DFT results

BaSnZr2O6 [Pmm2], -1% biaxial strain in the (001) plane by PBEsol => mean electron mass 0.77 electron masses
Li₂TaNbO₆ [R-3], +1.6% (0001) biaxial strain by PBEsol => mean electron mass 0.59 electron masses
ZrSn₄S₁₀ [P-3m1] by GLLB-SC => mean electron mass 0.61 electron masses
BaSrHf₂O₆ [P4/mmm], -2% uniaxial deformation along [001] by AM05 => mean electron mass 0.46 electron masses
beta-InGaO₃ by PBEsol => mean electron mass 0.21 electron masses
WMoO₆ [P4/n] by PBEsol (remark: doubtful) => mean electron mass 0.24 electron masses
InNbO₄ [P-4m2] by r2SCAN => mean electron mass 0.74 electron masses
CoMgAl₄O₈ [F-43m] by AM05 (remark: doubtful) => mean electron mass 2.75 electron masses
GeSiO₄ [C2], -1.5% uniaxial deformation along [100] by PBEsol => mean electron mass 0.59 electron masses
LaYAlGaO₆ [R3], +3% equibiaxial strain in (0001), other strain components zero by PBE => mean electron mass 0.51 electron masses
ScInN₂ [P4/mmm] by PBEsol => mean electron mass 0.11 electron masses
CsRbTeI₆ [F-43m], uniaxial ε_[001] = +4.5%, ε⊥ = 0 by LDA => mean electron mass 0.22 electron masses